First-principles data

- monoclinic Ca₄Ni₂Zn₃(100) surface (C2/m), Ca termination above Zn: r2SCAN surface energy 0.64 J/m²
- rhombohedral ordered Ga₀.₈Al₀.₂Sb (R3m), substitutional Mg on the Ga site, Wyck. 3a, frac. coords. 0 0 0.2, most defect-favoring growth limit: r2SCAN+rVV10 with HSE06 band edges formation energy with Fermi level at valence band top (charge 0) 0.79 eV, formation energy with Fermi level at valence band top (charge -1) 0.80 eV
- calcium metagermanate wollastonite, native O interstitial, growth conditions giving the lowest defect formation energy: r2SCAN with HSE06 band edges formation energy with Fermi level at valence band top (charge +2) -0.61 eV, formation energy with Fermi level at valence band top (charge +1) 0.45 eV, formation energy with Fermi level at valence band top (charge 0) 2.11 eV, formation energy with Fermi level at valence band top (charge -1) 5.12 eV, formation energy with Fermi level at valence band top (charge -2) 7.58 eV
- orthorhombic Sc₃RhC₄(112) surface (Immm), C termination above Sc: r2SCAN tensile surface stress averaged over directions 1.0 N/m
- monoclinic Mg₂Ti₃O₈(110) surface (C2/m), O termination above O and MgTi: r2SCAN tensile surface stress averaged over directions 1.6 N/m
- orthorhombic sodium iron trifluoride(011) surface (Cmcm), F termination above F and F: r2SCAN+U moment within spheres of topmost atoms (Fe) 3.38 μB
- orthorhombic ordered Hg₀.₂₅Zn₀.₇₅Te (Pmn2₁), substitutional Al on the Zn site, 2a site at (0, 0.83, 0.5): HSE06 transition level above valence band (+1/0) 1.63 eV, transition level below conduction band (+1/0) 0.01 eV, transition level above valence band (0/-1) 1.63 eV, transition level below conduction band (0/-1) 0.01 eV
- KVP2S7 (C2), (021) surface, ending in S over S and V, from the bulk band edges: r2SCAN electron affinity 5.00 eV